Simulation summary

Task: estimate the PBEsol result for monoclinic ordered Hf0.5Ti0.5O2(010) (space group P2_1/m, No. 11) (thickness t = 5.8 Å).
Answer: conduction band minimum below the vacuum level 3.42 eV

Q: What does LDA give for orthorhombic ZnCd2STe2(010) (space group Imm2, No. 44) (thickness t = 8.6 Å)?
A: The conduction band minimum below the vacuum level is 4.39 eV.

Task: estimate the r2SCAN result for the (100) face of tetragonal HfO2 (hafnia) (space group P4_2/nmc, No. 137) (thickness t = 7.2 Å).
Answer: conduction band minimum below the vacuum level 1.94 eV
As measured, HfO2 (phase not stated) has an electron affinity of 2.7 eV.

Q: What does PBE give for the (111) surface of Tl2SnCl6 (space group Fm-3m) (5.9 Å film)?
A: The conduction band minimum below the vacuum level is 4.61 eV.

Q: What does HSE03 give for rhombohedral SnGeSeTe(11-20) (space group R3m, No. 160) (thickness t = 4.2 Å)?
A: The conduction band minimum below the vacuum level is 3.75 eV.

Task: estimate the PBE result for the (11-20) face of trigonal InGaAlN3 (indium gallium aluminum nitride) (space group P3m1, No. 156) (thickness t = 4.9 Å).
Answer: conduction band minimum below the vacuum level 4.36 eV

Task: estimate the PBE result for the (110) face of argutite (germania) (thickness t = 9.4 Å).
Answer: conduction band minimum below the vacuum level 6.06 eV

Task: estimate the PBE+D3(BJ) result for a 2D sheet of monoclinic ZrHfN2Cl2 (space group C2/m, No. 12) (1L).
Answer: conduction band minimum below the vacuum level 4.54 eV